Computed values

According to DFT (r2SCAN), triclinic Ga<sub>3</sub>AlP<sub>4</sub>S<sub>12</sub>Se<sub>4</sub> (P1, triclinic) has an avg. distance from Ga to its 4 NNs of 2.331 Å.